Simulation summary

At the PBEsol level, the (110) facet of MoRhPt in I4mm, #107 (7.7 Å thin film) shows a work function φ of 4.99 eV.
According to r2SCAN, Al substituting for Zn (site 1 of 2) in Zn2SnGeN4 in I-4 (1 in 8) has a unit-cell edge length a of 4.657 Å, a c-axis lattice parameter of 9.169 Å, a mean distance between the dopant and its 4 nearest neighbours of 1.911 Å and a ΔV_atom/V_atom of 0.127 %.
According to HSE06, CuIn2Sn2 in C2/c, #15 has a density of states within about 0.2 eV of the Fermi energy of 0.339 states/eV per atom.
At the LDA level, the (010) facet of Mg3Zn3S5Se in Cm, #8 (5.9 Å thin film) shows a conduction band minimum below the vacuum level of 3.55 eV.
According to PET-OMat-S (machine-learned potential), indium at the gallium position (site 1 of 2) in Ga3Al4As7 in I-4m2, #119 (substituted fraction x = 1/6) has a substitution energy E_sub of 0.33 eV.
At the LDA level, the (10-10) facet of Ga2AlAs3 in P31m, #157 (12.0 Å thin film) (remark: doubtful: it includes the strain energy of another functional's geometry) shows a specific surface energy of 0.77 J/m2.
According to BLYP, the (001) facet of epsilon-FeSi-type NiSi (4.5 Å thin film) (remark: doubtful) has a density of states within about 0.2 eV of the Fermi energy of 0.416 states/eV per atom.
According to PBEsol+D3(BJ), lead at the sulfur position in 2H-GaS (substituted fraction x = 1/16) (remark: doubtful: the moment doesn't fit the electron count, so bands are partly filled on this k-mesh) has a net spin magnetization integrated over the cell of 0.625 Bohr magnetons and a maximum spin magnetic moment on a single atom of 0.226 Bohr magnetons.